clean InAs(110), reaction H2O(g) → OH* + H* (dissociative adsorption; OH goes to the In atom and H to the As atom) at two bonded surface atoms (bare In and bare As), 1.57 nm² cell; r2SCAN+rVV10; Bader charge of the reacting As atom at the transition state: -0.52 e; Bader charge of the reacting In atom at the transition state: 1.05 e; Bader charge of the reacting O atom at the transition state: -1.17 e; Bader charge of the reacting H atom at the transition state: 0.06 e